Computed values

rhombohedral In2Ga2AlAs5 (R3m) | r2SCAN | calculated Eg^dir: 0.360 eV
monoclinic ZrSeTe (C2/m), [100] axis strained uniaxially by +0.8% | HSE06 (remark: doubtful) | calculated Eg^dir: 0.436 eV
rhombohedral CsKCl2 (R-3m) | HSE06 | calculated Eg^dir: 4.398 eV
tetragonal KLi2SbS4 (I-42m) | DD-RSH-CAM | calculated Eg^dir: 4.285 eV